Calculated properties

Crystal, System, Method, Remark, Result
amorphous ternary oxide containing indium and gallium in a mole ratio of 2 to 1, "Ga atom (bonded to 4 O; 3.53 Å from the defect) at interstitial H (charge -1; as H on metal; nearest metals In at 1.8 Å, In at 2.0 Å, In at 3.0 Å, In at 3.4 Å and Ga at 3.5 Å)", HSE06 on r2SCAN geometries, such values missed their lab check; a learned potential made the glass; usually not the lowest form at this charge; includes a lasting rearrangement of the glass, NQCC C_Q for Ga-71 -13.3 MHz
amorphous In-Ga-Zn-O (In:Ga:Zn = 1:1:4), "Ga atom (bonded to 4 O at 1.82 to 1.88 Å), defect-free, quenched sample 5", r2SCAN with semicore states, such values missed their lab check; a learned potential made the glass, NQCC C_Q for Ga-71 11.2 MHz
amorphous ternary oxide containing indium and gallium in a mole ratio of 1 to 1, "Ga atom (bonded to 4 O; 3.75 Å from the defect) at an O vacancy holding one H (charge +1; as H on metal; the missing O was bonded to 1 In and 2 Ga; nearest metals Ga at 1.6 Å, In at 2.1 Å, Ga at 2.1 Å, In at 3.5 Å and Ga at 3.7 Å)", DFT-r2SCAN, "such values missed their lab check; a learned potential made the glass; the sign means little, as η is near 1", NQCC C_Q for Ga-71 17.1 MHz; electric field gradient asymmetry parameter 0.95
amorphous ternary oxide containing gallium and zinc in a mole ratio of 2 to 1, "Ga atom (bonded to 4 O; 3.41 Å from the defect) at an O vacancy holding two H (charge +2; as one H on metal and a hydroxyl; the missing O was bonded to 2 Ga and 1 Zn; nearest metals Zn at 1.7 Å, Ga at 1.8 Å, Ga at 3.1 Å, Ga at 3.3 Å and Ga at 3.3 Å)", HSE06 on r2SCAN geometries, such values missed their lab check; a learned potential made the glass; includes a lasting rearrangement of the glass, NQCC C_Q for Ga-71 17.2 MHz